r²SCAN with HSE06 band edges run on ordered MgSe0.2S0.8 in I4/mmm, vacant Se site (Va_Se), in the growth that favours it most (remark: further charges may be stable) finished: energy of formation for net charge +2 with the electron chemical potential at the VBM = -3.08 eV, energy of formation for net charge +1 with the electron chemical potential at the VBM = -1.15 eV, energy of formation for net charge 0 with the electron chemical potential at the VBM = 1.19 eV
r²SCAN+rVV10 with HSE06 band edges run on AgZn2InTe4 in I-42m, In antisite on the Zn site (In_Zn), in the growth that favours it most (remark: further charges may be stable) finished: energy of formation for net charge +1 with the electron chemical potential at the VBM = -0.48 eV, energy of formation for net charge -1 with the electron chemical potential at the VBM = 2.74 eV
DFT (r2SCAN) run on LaCF in C2/m, (100)-oriented surface, outermost layer F, subsurface La finished: specific surface energy = 1.16 J m-2
r²SCAN with HSE06 band edges run on Sr2ZnPdO5 in Cmc21, O vacancy, site 4a at 0 0.36 0.68, in equilibrium with the phases into which the crystal would decompose (remark: further charges may be stable) finished: ΔHf (EF = E_VBM + Eg/2) = 1.68 eV